First-principles data

With MS2, we obtain for a nanosheet of Mg2SeI2 an electron affinity χ of 3.3 eV.